Q: What does r²SCAN+rVV10 give for the reaction GeH3* → GeH2* + H* (decomposition of an adsorbed fragment; the group's H moves to a surface Ge atom that is three or more bonds from its site) at the two atoms of one dimer (Ge-GeH3 and Ge-H) on otherwise clean Ge(001)-2×1 with an in-plane strain of −1.5% (2.48 nm² cell)?
A: The length of the newly formed H-Ge bond in the product is 1.55 Å.